{"compound": "CN/NC/P-terminated 3C-SiC(111) (1:1:1 site ratio, C face, ε = −2.3%)", "method": "GGA-PBEsol", "surface grafting energy [eV per site]": 0.569}
{"compound": "Si face of 3C-SiC(111) with 2/3 ML of F and 1/3 ML of Br", "method": "LDA", "surface grafting energy [eV per site]": -1.02, "E_vac − E_CBM [eV]": 6.06}
{"compound": "CH3-terminated Si(111) at a strain of +1%", "method": "LDA", "surface grafting energy [eV per site]": 0.278, "IP [eV]": 3.83}
{"compound": "⅔ H + ⅓ Sb on Si(111) at −1% strain", "method": "LDA", "surface grafting energy [eV per site]": -0.252}
{"compound": "⅔ CN + ⅓ As on the C face of 3C-SiC(111) at −3% strain", "method": "GGA-PBEsol", "surface grafting energy [eV per site]": 0.442}
{"compound": "(111) surface of diamond strained by +2.5% and fully terminated with equal numbers of chlorine, fluorine and hydrogen atoms", "method": "GGA-PBEsol", "surface grafting energy [eV per site]": 0.806}